reaction MoCp(CO)2(NO)* → Mo(CO)2(NO)* + (Cp)* on Mo(110) precovered with 1.1 (Cp) per nm², simulation cell of 1.75 nm² in the surface plane; RPBE//rev-vdW-DF2 (remark: DFT didn't follow the whole path); TS energy vs. gas-phase reactant: -0.53 eV